Calculated properties

The (110) surface of HgCdTe2 (space group Pmn21) (ending in HgCdTe2 over HgCdTe2) was studied in r²SCAN+rVV10, where its surface energy equals 0.27 J/m2. The (310) surface of beta-zirconium (terminated by half a plane of Zr, with Zr beneath) was studied in r2SCAN meta-GGA, where its surface energy equals 1.60 J/m2. In experiments on Zr (α (hcp), P63/mmc), the mean surface energy is 1.9 J/m². Within r²SCAN+rVV10, the (100) surface of Ba5Sb4 (space group Cmce, no. 64) (Sb-terminated, with 2 Ba beneath) is found to have a surface energy of 0.64 J/m2. The (101) surface of Ni2ScSi2 (space group I4/mmm, no. 139) (terminated by half a plane of Sc, with Ni beneath) was studied in r2SCAN meta-GGA, where its surface energy equals 1.98 J/m2. The (116) surface of AlGa2Sb3 (space group I-4m2, no. 119) (AlGa2Sb3-terminated, with AlGa2Sb3 beneath) was studied in r²SCAN+rVV10, where its surface energy equals 0.72 J/m2. Within r2SCAN meta-GGA, the (103) surface of Pd2CeAs2 (space group I4/mmm, no. 139) (Pd-terminated, with As beneath) is found to have a surface energy of 0.68 J/m2. The (100) surface of Ca6Cu2Sn7 (space group C2/m) (ending in Ca over Sn) was studied in r2SCAN meta-GGA, where its surface energy equals 0.77 J/m2. Within r2SCAN meta-GGA, the (111) surface of rocksalt scandium monoarsenide (space group Fm-3m, no. 225) (terminated by half a plane of Sc, with As beneath) is found to have a surface energy of 1.86 J/m2. Within r2SCAN meta-GGA, the (201) surface of Sc3Se4 (space group Cmmm, no. 65) (Sc3Se4-terminated, with Sc3Se4 beneath) is found to have a surface energy of 0.46 J/m2. The (20-1) surface of Ba3Ge2N2 (space group P2_1/m, no. 11) (Ba-terminated, with Ba and BaGeN beneath) was studied in r²SCAN+rVV10, where its surface energy equals 0.67 J/m2. Within r2SCAN meta-GGA, the (10-11) surface of In4Ba3O9 (space group R32, no. 155) (terminated by 2 O, with Ba beneath) is found to have a surface energy of 1.10 J/m2. The (001) surface of cobalt(II) pyrophosphate (space group P-1, no. 2) (terminated by 2 O, with Co beneath) was studied in r²SCAN+U, where its surface energy equals 0.50 J/m2.